DFT results

HSE06 hybrid DFT gives a Cr-for-Ti substitution (Cr_Ti) in rhombohedral barium metatitanate (space group R3m) (25% Cr) a calculated HOMO-LUMO energy gap ΔE_HL of 2.529 eV, a total spin magnetic moment of the cell of 2 Bohr magnetons and a largest local spin magnetic moment μ_spin of 1.715 Bohr magnetons.

WC gives the (10-10) surface of Mn5Rh (space group P-62m) (15.1 Å film) a work function Φ of 4.39 eV.

r2SCAN+rVV10 predicts that the (100) surface of SrNi2Si (space group Pmmn) (4.0 Å film) has a surface energy per unit area of 1.51 J/m².

r2SCAN+D3(BJ) gives HfBiTe (space group R-3m) a lattice constant a of 3.750 Å, a c-axis length of 43.73 Å, a ρ of 9.636 g/cm3, an average nearest-neighbor distance of 2.903 Å and a mean interlayer d-spacing of 7.288 Å.